La3Rh4Sn4 (space group I-43m) was studied in r2SCAN meta-GGA, where its imaginary part of the dielectric constant due to interband transitions at 0.5 eV equals 40, its imaginary part of the dielectric constant due to interband transitions at 0.75 eV equals 32, its imaginary part of the dielectric constant due to interband transitions at 1 eV equals 34, its imaginary part of the dielectric constant due to interband transitions at 1.25 eV equals 27, its imaginary part of the dielectric constant due to interband transitions at 1.5 eV equals 30 and its imaginary part of the dielectric constant due to interband transitions at 2 eV equals 21.

the potassium protactinium phosphide K7PaP4 (space group Pmn21) was studied in r2SCAN+rVV10, where its E_hull equals 0.0 meV per atom, its E_coh equals 2.91 eV atom⁻¹, its density equals 2.75 g cm⁻³ and its ΔEf with SOC equals -0.626 eV atom⁻¹.